r2SCAN+rVV10 gives the band of the symmetric Si-Cl stretch of Cl bonded to Si (mixed with the Si-Si stretch of Si bonded to three Cl and Si; one mode per cell) at the reacting site after the step SiHCl3(g) → SiCl3* + H* (at two bonded surface atoms (bare Si and bare Si)) on otherwise H-covered Si(110) (1.3 nm² cell) (remark: not checked against measurements; this method's intensities are noisy on Si and Ge, and weak ones by twofold or more; the product may have lower forms) an IR intensity per cell with the field normal to the surface of 39 km/mol.
rev-vdW-DF2 predicts that the band of the rock of CH2 bonded to C and N (mixed with the rock of CH3 bonded to C; rock of CH3 bonded to N; the higher in wavenumber of 2 such; one mode per cell) at the reacting site after the step N-H* + Hf(NEtMe)4 → N-Hf(NEtMe)3* + HNEtMe on low-cristobalite SiO<sub>2</sub>(101) (NH<sub>2</sub> coverage: 4.9 nm⁻²) (cell area 1.6 nm²) (remark: not checked against measurements; one of several forms of this termination; the product may have lower forms) has an IR intensity per cell with the field normal to the surface of 1.5 km/mol.
r2SCAN+rVV10 predicts that the band of the antisymmetric N-H stretch of weakly hydrogen-bonded NH2 bonded to Si (one mode per cell) at the reacting site after the step N-MoCl4* + NH3 → N-MoCl3(NH2)* + HCl (earlier: MoCl5 binds at N-H and loses Cl as HCl; one surface proton had also moved) on (0001)-oriented β-Si<sub>3</sub>N<sub>4</sub> with 6.0 NH<sub>2</sub> and 6.0 NH surface species per nm² (cell area 1.5 nm²) (remark: not checked against measurements; the product may have lower forms) has an IR intensity per cell with the field normal to the surface of 6.0 km/mol.
DFT (PBEsol) predicts that the band of the torsion of CH3 bonded to Si (one mode per cell) at the reacting site after the step O-H* + SiMe2(NMe2)2 → O-SiMe2(NMe2)* + HNMe2 on hydroxylated m-HfO<sub>2</sub>(-111) (2.3 terminal OH and 2.3 μ-OH per nm²) (cell area 1.3 nm²) (remark: not checked against measurements; the product may have lower forms; less sure, as it couples to atoms that were held; rough, from few k-points) has an infrared band strength per cell, summed over the two in-plane axes of 11 km/mol.
r2SCAN+rVV10 gives the band of the Ga-H stretch of GaH bonded to three N (one mode per cell) at the reacting site after the step H2(g) → H* + H* (at an adatom and the nearest rest atom (bare Ga and bare Ga)) on clean GaN(0001)-2×2 with Ga adatoms (cell area 1.0 nm²) (remark: not checked against measurements; the product may have lower forms) an IR intensity per cell with the field normal to the surface of 15 km/mol.
DFT (PBEsol) predicts that the band of the O-H stretch of hydrogen-bonded OH bonded to two Al (the highest in wavenumber of 3 such; one mode per cell) at the reacting site after the step O-H* + MoF6 → O-MoF5* + HF on hydroxylated α-Al<sub>2</sub>O<sub>3</sub>(0001) surface with 15.3 bridging OH groups per nm² (cell area 1.4 nm²) (remark: not checked against measurements; the product may have lower forms; rough, from few k-points) has an infrared band strength per cell, summed over the two in-plane axes of 90 km/mol.
HSE06-D3(BJ) predicts that the band of the scissor of NH2 bonded to Al (6 modes per cell) at the reacting site before the step N-H* + HfCl4 → N-HfCl3* + HCl on AlN(10-10) passivated with one NH<sub>2</sub> group on every outermost Al and one H atom on every outermost N (cell area 0.9 nm²) (remark: not checked against measurements) has an IR intensity per cell with the field normal to the surface of 110 km/mol.
rev-vdW-DF2 gives the band of the bend of GeH bonded to three Ge (2 modes per cell) at the reacting site before the step AsH3(g) → AsH2* + H* (at two bonded surface atoms (bare Ge and bare Ge)) on otherwise H-passivated (110) surface of Ge (cell area 1.4 nm²) (remark: not checked against measurements) an IR intensity per cell with the field normal to the surface of 1.7 km/mol.
DFT (PBEsol) gives the band of the symmetric C-H stretch of CH3 bonded to Si (3 modes per cell) at the reacting site after the step Si-H* + SiMe3(NMe2) → Si-SiMe3* + HNMe2 on 4H-SiC(0001), with one H on each top Si atom (1.0 nm² cell) (remark: not checked against measurements; the product may have lower forms; rough, from few k-points) an infrared band strength per cell, summed over the two in-plane axes of 3.4 km/mol.
r2SCAN+rVV10 gives the band of the bend of OH bonded to three Zn (the higher in wavenumber of 2 such; 4 modes per cell) on hydroxyl-terminated wurtzite-type ZnO(10-10) with 3.0 terminal and 3.0 bridged OH per nm² plus 3.0 coadsorbed H<sub>2</sub>O per nm² (cell area 1.3 nm²) (remark: not checked against measurements) an IR intensity per cell with the field normal to the surface of 8.7 km/mol.
DFT (PBEsol) predicts that the band of the rock of CH2 bonded to C and three Ru (one mode per cell) at the reacting site before the step Et* + H* → C2H6 (earlier: C2H6 dissociates at a bond to H) on bare Ru(0001) (1.0 nm² cell) (remark: not checked against measurements) has an IR intensity per cell with the field normal to the surface of 0.3 km/mol.
DFT (PBEsol) gives the band of the Sn-F stretch of F bonded to Sn (6 modes per cell) on fluorinated rutile SnO2(110), with 4.7 terminal F and 4.7 bridging F per nm² (cell area 1.3 nm²) (remark: not checked against measurements) an IR intensity per cell with the field normal to the surface of 120 km/mol.